Computed values

DFT-PBEsol run on adsorbate-free β-Si3N4(0001) surface, band of the C-H stretch of CH3 bonded to two Si (the 3rd highest in wavenumber of 3 such; one mode per cell) at the reacting site after the step SiMe3(NMe2) → SiMe3* + NMe2*, cell area 1.5 nm² (remark: not checked against measurements; the product may have lower forms) finished: infrared intensity I⊥ (per cell, field perpendicular to the surface plane) = 75 km/mol
r2SCAN+rVV10 run on α-cristobalite SiO2(101) with 4.9 single silanols per nm², band of the scissor of CH2 bonded to two C (mixed with the bend of CH bonded to two C and Ru; 2 modes per cell) at the reacting site after the step Ru(chd)(CO)3 → Ru(chd)(CO)2* + CO (chd = 1,3-cyclohexadiene), 1.6 nm² cell (remark: not checked against measurements; the product may have lower forms) finished: infrared intensity I⊥ (per cell, field perpendicular to the surface plane) = 0.6 km/mol